First-principles data

## Pd2CoFeB4 (Pm, No. 6)
DFT (LDA) results
density: 8.884 g/cm3
average nearest-neighbour interatomic distance: 1.960 Å
lattice constant a: 3.949 Å
b-axis length: 3.031 Å
c lattice constant: 5.792 Å
conventional unit cell angle β: 90.20 degrees

## PdPtTe4 (P2/m, No. 10)
DFT (PBEsol) results
density: 9.330 g/cm3
average nearest-neighbour interatomic distance: 2.688 Å
lattice constant a: 5.109 Å
b-axis length: 4.042 Å
c lattice constant: 6.999 Å
conventional unit cell angle β: 90.22 degrees

## ordered NiSb0.5As0.5 (P-6m2, No. 187)
DFT (PBEsol) results
density: 8.472 g/cm3
average nearest-neighbour interatomic distance: 2.455 Å
lattice constant a: 3.762 Å
c lattice constant: 5.023 Å
average distance d_avg from Sb to the 6 nearest atoms: 2.537 Å

## Al2AsP (Pmmn), 2 + 2 superlattice
DFT (PBE) results
density: 3.805 g/cm3
average nearest-neighbour interatomic distance: 2.537 Å
lattice constant a: 3.636 Å
b-axis length: 5.160 Å
c lattice constant: 7.437 Å
average distance d_avg from P to the 6 nearest atoms: 2.539 Å

## MoWSe2S2 (P3m1, No. 156), 2/2 SL
PBE+D3(BJ) results
density: 7.503 g/cm3
average nearest-neighbour interatomic distance: 2.448 Å
lattice constant a: 3.212 Å
c lattice constant: 12.43 Å
average distance d_avg from Se to the 3 nearest atoms: 2.525 Å
average distance d_avg from S to the 3 nearest atoms: 2.409 Å

## GaAlSbAs (Cm), 4 + 4 superlattice
DFT (PBEsol) results
density: 4.729 g/cm3
average nearest-neighbour interatomic distance: 2.528 Å
lattice constant a: 13.82 Å
b-axis length: 4.185 Å
c lattice constant: 14.47 Å
conventional unit cell angle β: 100.2 degrees

## GaInNAs (Pc, No. 7), 2/2 SL
DFT (PBEsol) results
density: 6.039 g/cm3
average nearest-neighbour interatomic distance: 2.142 Å
lattice constant a: 6.264 Å
b-axis length: 7.493 Å
c lattice constant: 6.408 Å
conventional unit cell angle β: 90.15 degrees

## Cd2SiGeN4 (P3m1), 2 + 2 superlattice
DFT (PBEsol) results
density: 6.229 g/cm3
average nearest-neighbour interatomic distance: 1.877 Å
lattice constant a: 3.193 Å
c lattice constant: 23.04 Å
mean Ge NN distance: 1.749 Å
mean Si NN distance: 1.636 Å

## Al2GaIn3As6 (P-4m2, No. 115)
DFT (PBEsol) results
density: 5.003 g/cm3
average nearest-neighbour interatomic distance: 2.512 Å
lattice constant a: 4.157 Å
c lattice constant: 17.63 Å
average distance d_avg from As to the 4 nearest atoms: 2.547 Å

## anatase hafnia
DFT (PBE) results
density: 8.238 g/cm3
average nearest-neighbour interatomic distance: 2.066 Å
lattice constant a: 4.005 Å
c lattice constant: 10.58 Å
average distance d_avg from Hf to the 6 nearest atoms: 2.090 Å
measured: HfO2 (phase not stated): density = 10.1 g/cm³

## Zn3Mg3SSe5 (Cm, No. 8), 2/2 SL
DFT (r2SCAN) results
density: 4.044 g/cm3
average nearest-neighbour interatomic distance: 2.448 Å
lattice constant a: 7.034 Å
b-axis length: 12.19 Å
c lattice constant: 13.54 Å
conventional unit cell angle β: 99.97 degrees

## AlGaIn2As4 (Pmm2, No. 25)
DFT (PBEsol) results
density: 5.127 g/cm3
average nearest-neighbour interatomic distance: 2.510 Å
lattice constant a: 4.153 Å
b-axis length: 8.306 Å
c lattice constant: 5.878 Å
average distance d_avg from As to the 4 nearest atoms: 2.546 Å